r2SCAN+rVV10 predicts that a neutral vacancy on the oxygen sublattice (next to 1 Co and 1 Te) in Ba₂La₂CoTe₂O₁₂ in R3̄ (calculated in a cell of 38 atoms) has a net spin magnetisation per cell of 6 Bohr magnetons and a highest spin magnetic moment among all atomic sites of 2.627 Bohr magnetons. DFT-LDA gives Ga substituting for Si in SiC2N4 in Pn-3m (1 in 8) (remark: doubtful: the moment doesn't fit the electron count, so bands are partly filled on this k-mesh) a net spin magnetisation per cell of 0.747 Bohr magnetons and a highest spin magnetic moment among all atomic sites of 0.056 Bohr magnetons. r²SCAN gives Sn substituting for Al in YSc2AlO6 in R3 (1 in 4) a net spin magnetisation per cell of 1 Bohr magnetons and a highest spin magnetic moment among all atomic sites of 0.224 Bohr magnetons. DFT-LDA gives a neutral vacancy on the phosphorus sublattice (site 3 of 4) in Al₇P₄As₂Sb in R3m (calculated in a cell of 56 atoms) (remark: doubtful) a net spin magnetisation per cell of 0.333 Bohr magnetons and a highest spin magnetic moment among all atomic sites of 0.072 Bohr magnetons.